Simulation summary

At the HSE06+BSE level, CHI3 (P6_3, No. 173) (at a pressure of 3 GPa) shows an Eb^exc of the direct-exciton ground state of 0.528 eV and an excitation energy of the lowest-lying bright excitonic state of 2.625 eV.

According to G0W0+BSE, C3H5AuClN (P2_1/m, No. 11) has an Eb^exc of the direct-exciton ground state of 1.419 eV, an excitation energy of the lowest-lying bright excitonic state of 4.755 eV and a refractive index at 589 nm including excitonic effects of 1.819.

At the HSE06+BSE level, CaCl6SbTl (P312, No. 149) shows an Eb^exc of the direct-exciton ground state of 0.805 eV, an excitation energy of the lowest-lying bright excitonic state of 3.323 eV and a refractive index at 589 nm including excitonic effects of 2.217.

According to HSE06+BSE, Kr (Fm-3m, No. 225) has an Eb^exc of the direct-exciton ground state of 2.064 eV, an excitation energy of the lowest-lying bright excitonic state of 6.580 eV and a refractive index at 589 nm including excitonic effects of 1.471. Experiment gives Kr (fcc, Fm-3m) an exciton binding energy of 1.53 eV (Wannier series Rydberg from n>1 states; n=1 exciton deviates, exciton series spectra). Experiment gives Kr (solid, Fm-3m) a refractive index of 1.346 (at 546.1 nm, solid at the triple point).

At the HSE06+BSE level, C6H16O14 (P-1, No. 2) (at a pressure of 8 GPa) shows an Eb^exc of the direct-exciton ground state of 1.315 eV and a refractive index at 589 nm including excitonic effects of 1.696.

At the HSE06+BSE level, AlBBaF2O3 (P6_3/m, No. 176) shows an Eb^exc of the direct-exciton ground state of 1.578 eV and a refractive index at 589 nm including excitonic effects of 1.711.

At the HSE06+BSE level, Al4O8Si (C2/m, No. 12) ((001) plane strained biaxially by -1.2%) shows an Eb^exc of the direct-exciton ground state of 0.666 eV and a refractive index at 589 nm including excitonic effects of 1.735. Measurements on unstrained Al4O8Si (2:1 mullite, Pbam) find a refractive index of 1.66 (approximate average index).

At the HSE06+BSE level, Mg2N3P (Cmc2_1, No. 36) (+1.5% strain along [001], no Poisson relaxation) shows an Eb^exc of the direct-exciton ground state of 0.575 eV, an excitation energy of the lowest-lying bright excitonic state of 5.246 eV, a power reflection coefficient at 589 nm of 12.78 % and a refractive index n (λ = 589 nm) of 2.113.

At the HSE06+BSE level, CH4N2Te (P2_1/c, No. 14) shows an Eb^exc of the direct-exciton ground state of 1.500 eV, an excitation energy of the lowest-lying bright excitonic state of 3.128 eV and a refractive index at 589 nm including excitonic effects of 1.989.

According to HSE06+BSE, RbS2Sc (P6_3/mmc, No. 194) has an Eb^exc of the direct-exciton ground state of 0.595 eV, an excitation energy of the lowest-lying bright excitonic state of 3.042 eV and a refractive index at 589 nm including excitonic effects of 2.617.

According to HSE06+BSE, O8V2Zn3 (C2/m, No. 12) has an Eb^exc of the direct-exciton ground state of 1.182 eV, an excitation energy of the lowest-lying bright excitonic state of 3.401 eV and a refractive index at 589 nm including excitonic effects of 2.118.

At the HSE06+BSE level, CS2 (P42/mnm) (at 2 GPa) shows an Eb^exc of the direct-exciton ground state of 1.329 eV and an excitation energy of the lowest-lying bright excitonic state of 2.114 eV.